Calculated properties

LC-ωPBE-D3(BJ)/SMD//B3LYP-D4 predicts that the aqueous cleavage of the Ti-N bond of Ti(OH)3-NHTi(OH)3 (a cluster model of the oxidised surface of a nitride of Ti) by NH2OH (by its O) (3 additional explicit waters, etchant concentration 1 mol/L, via initial coordination of the entering group to the metal) (remark: this method missed its lab check; rough, as its top isn't a saddle; the metal has fewer neighbors than in many solids, so may react far more easily than its film; the metal may hold too few waters; ωB97M-V's barriers on metals are below measured ones; forms with a further bridge, which can be much lower, were left out) has an activation free energy at 25 °C (largest rise from the reactants or any earlier minimum) of 22.0 kJ/mol and a log10(k<sub>Eyring</sub>/s⁻¹) per bond at 25 °C with 1 mol/L etchant of 8.9. LC-ωPBE-D3(BJ)/SMD//B3LYP-D4 gives the aqueous-phase oxidation of Si(OH)<sub>3</sub>-Ge(GeH<sub>3</sub>)<sub>3</sub> (a model cluster for SiGe) with H<sub>2</sub>O<sub>2</sub> at the Si-Ge bond (with 3 extra water molecules treated explicitly, 1 mol L⁻¹ etchant, oxidation via a multistep mechanism) (remark: this method missed its lab check; ωB97M-V's barriers for Ge and SiGe are far above those from measured etch rates) an activation free energy at 25 °C (largest rise from the reactants or any earlier minimum) of 103.9 kJ/mol and a log10(k<sub>Eyring</sub>/s⁻¹) per bond at 25 °C with 1 mol/L etchant of -5.4. LC-ωPBE-D3(BJ)/SMD//B3LYP-D4 gives the aqueous cleavage of the Ta-O bond of TaO(OH)2-OTaO(OH)2 (a cluster model of Ta2O5) by H2PO4⁻ (3 further explicit waters, etchant at 1 mol/L, an alternative to the lowest path found, a path on which the metal first binds the new group) (remark: this method missed its lab check; rough, as a constrained structure stands in for a saddle; the metal has fewer neighbors than in many solids, so may react far more easily than its film; the metal may hold too few waters; ωB97M-V's barriers on metals are below measured ones; forms with a further bridge, which can be much lower, were left out) an activation free energy at 25 °C (largest rise from the reactants or any earlier minimum) of 57.0 kJ/mol. PBE0-D3(BJ)/SMD//B3LYP-D4 gives the aqueous cleavage of the Si-H bond of SiH(SiH3)F-H (a cluster model of silicon) by OH⁻ (3 further explicit waters, etchant at 1 mol/L, associative path) (remark: this method missed its lab check; another path, with a much lower barrier, may be taken instead; rough, as its top isn't a saddle) an activation free energy at 25 °C (largest rise from the reactants or any earlier minimum) of 32.6 kJ/mol and a log10(k<sub>Eyring</sub>/s⁻¹) per bond at 25 °C with 1 mol/L etchant of 7.1. ωB97M-V/C-PCM//B3LYP-D4 gives the aqueous cleavage of the B-O bond of B(OH)F-OSi(OH)3 (a cluster model of borosilicate glass) by HF with H3PO4 (3 further explicit waters, etchant at 1 mol/L, its parts already together, associative path) (remark: this method missed its lab check; rough, as its top isn't a saddle) an activation free energy at 25 °C (largest rise from the reactants or any earlier minimum) of 43.8 kJ/mol and a log10 of the reaction rate per bond in 1/s from the Eyring equation at 25 °C with the preassociated etchant complex at 1 M of 5.1. r2SCAN-D4/SMD//B3LYP-D4 gives the Si–Si cleavage step in silicon wet etching by aqueous HF<sub>2</sub>⁻ with NH<sub>4</sub>⁺ (cluster model SiH<sub>2</sub>F-SiH<sub>3</sub>) (with 3 extra water molecules treated explicitly, 1 mol L⁻¹ preassembled etchant, via an associative pathway) (remark: this method missed its lab check) an activation free energy at 25 °C (largest rise from the reactants or any earlier minimum) of 71.7 kJ/mol and a log10 of the reaction rate per bond in 1/s from the Eyring equation at 25 °C with the preassociated etchant complex at 1 M of 0.2. DLPNO-CCSD(T)/CBS//B3LYP-D4 plus ωB97M-V/SMD solvation predicts that the Ge–H bond of GeH<sub>2</sub>(SiH<sub>3</sub>)–H, a SiGe cluster model, cleaved by acid hydrolysis with H<sub>3</sub>O⁺ in water (1 M etchant, +3 explicit H2O, direct reaction, no adduct formed) (remark: this method missed its lab check; ωB97M-V's barriers for Ge and SiGe are far above those from measured etch rates) has an activation free energy at 25 °C (largest rise from the reactants or any earlier minimum) of 157.5 kJ/mol and a log10(k<sub>Eyring</sub>/s⁻¹) per bond at 25 °C with 1 mol/L etchant of -14.8. ωB97M-V/C-PCM//B3LYP-D4 gives the reaction of Si(SiH<sub>3</sub>)<sub>2</sub>F-SiH<sub>3</sub> with H<sub>2</sub>O<sub>2</sub>/HCl in water (Si-Si bond oxidation, silicon cluster model) (3 additional explicit water molecules, 1 M preassociated etchant, single-step oxidation) (remark: this method missed its lab check) an activation free energy at 25 °C (largest rise from the reactants or any earlier minimum) of 115.0 kJ/mol and a log10 of the reaction rate per bond in 1/s from the Eyring equation at 25 °C with the preassociated etchant complex at 1 M of -7.3. PBE0-D3(BJ)/SMD//B3LYP-D4 gives Si–N bond cleavage by aqueous HF<sub>2</sub>⁻ in the silicon nitride cluster model Si(OH)<sub>3</sub>-NH<sub>2</sub> (1 further explicit water, [etchant] = 1 M, associative path, not the lowest found) (remark: this method missed its lab check; with so few waters the barrier may be far off; ωB97M-V's Si-N barriers are far below those from measured etch rates) an activation free energy at 25 °C (largest rise from the reactants or any earlier minimum) of 49.3 kJ/mol. ωB97M-V/C-PCM//B3LYP-D4 gives the aqueous cleavage of the Si-O bond of Si(CH3)(OH)2-OSiH3 (a cluster model of a low-k organosilicate) by H3PO4 (2 further explicit waters, etchant at 1 mol/L, associative path) (remark: this method missed its lab check) an activation free energy at 25 °C (largest rise from the reactants or any earlier minimum) of 77.1 kJ/mol and a log10(k<sub>Eyring</sub>/s⁻¹) per bond at 25 °C with 1 mol/L etchant of -0.7. r2SCAN-D4/SMD//B3LYP-D4 predicts that the aqueous cleavage of the Si-N bond of SiCl(OH)2-NHSiH3 (a cluster model of nitride with leftover Cl) by F⁻ with NH4⁺ (with 3 extra water molecules treated explicitly, 1 mol L⁻¹ preassembled etchant, via an associative pathway) (remark: this method missed its lab check; ωB97M-V's Si-N barriers are far below those from measured etch rates) has an activation free energy at 25 °C (largest rise from the reactants or any earlier minimum) of 48.1 kJ/mol and a log10 of the reaction rate per bond in 1/s from the Eyring equation at 25 °C with the preassociated etchant complex at 1 M of 4.4. LC-ωPBE-D3(BJ)/SMD//B3LYP-D4 predicts that Ti-O bond breaking by H2O in the water-solvated Ti(OH)<sub>3</sub>-OTi(OH)<sub>3</sub> cluster model of TiO<sub>2</sub> (microsolvated by 2 additional waters, hydrolysis in pure water) (remark: this method missed its lab check; the metal has fewer neighbors than in many solids, so may react far more easily than its film; the metal may hold too few waters; ωB97M-V's barriers on metals are below measured ones; forms with a further bridge, which can be much lower, were left out) has an activation free energy at 25 °C (largest rise from the reactants or any earlier minimum) of 49.4 kJ/mol and a per-bond log10 TST rate (rate in s⁻¹) in water alone at T = 25 °C of 4.1.